orthorhombic Y2BeS4 (Pnma, No. 62) was studied in r2SCAN, where its G equals 33 GPa and its Young's modulus equals 85 GPa.
Within r2SCAN, cubic TaReIrAl (F-43m, No. 216) is found to have a G of 147 GPa and a Young's modulus of 374 GPa.
ZrNF (R-3m) was studied in r²SCAN+rVV10, where its G equals 76 GPa and its Young's modulus equals 201 GPa.
Within r2SCAN, orthorhombic CuAl2PN4 (Pmn2_1, No. 31) is found to have a G of 118 GPa and a Young's modulus of 299 GPa.